hexagonal In₃Ir₂Sc₃ (10-10) (space group P-62m), film 19.2 angstroms in thickness by DFT (PBEsol) (remark: doubtful) => mean density of states in a window of roughly ±0.2 eV centred on E_F 0.601 states/eV per atom
rhombohedral divanadium trioxide by BEEF-vdW => mean density of states in a window of roughly ±0.4 eV centred on E_F 0.718 states/eV per atom, spin polarization P close to the Fermi level 87.62 %, maximum spin magnetic moment on a single atom 1.896 μ_B [experiment: ordered moment = 1.2 μB (for V)]